rev-vdW-DF2 run on CH3C(CH2)(CH3)N adsorbed on Mo(111) finished: minimum bond length from adsorbed-species carbon to surface molybdenum = 2.25 Å, minimum bond length from adsorbed-species nitrogen to surface molybdenum = 2.11 Å, longest C–C bond in the adsorbed species = 1.55 Å, adsorbate C–N bond length = 1.52 Å
rev-vdW-DF2 run on adsorbed Mo(C6H6)2 on β-phase Mo2N(001) with a mixed Mo–N termination finished: minimum bond length from adsorbed-species carbon to surface molybdenum = 2.33 Å, minimum bond length from adsorbed-species hydrogen to surface molybdenum = 2.06 Å, longest intra-adsorbate Mo-C bond length = 2.35 Å, longest C–C bond in the adsorbed species = 1.49 Å, longest intra-adsorbate C-H bond length = 1.16 Å